First-principles data

RPBE on r²SCAN geometries run on Ru [No. 194], Cu replacing Ru at the peak of the γ-surface path for a 1/3[1-100] displacement on (0001) (remark: not checked against measurements; the reference site may not be converged) finished: segregation energy at the site closest to the fault plane (negative = bound) = -0.485 eV
PBEsol on rescaled r²SCAN geometries (VASP) run on CSi [No. 186], one Sn atom replacing one Si atom at the (3,1)-type single Shockley SF on (0001), polytype 4H, Zhdanov numbers along the outward normal of the Si face, net charge 0 (remark: not checked against measurements) finished: E_seg (site nearest the SF plane vs. bulk h site, negative = bound) = 0.041 eV, segregation energy at the most stable site near the fault (relative to the bulk hexagonal site, negative if bound) = 0.003 eV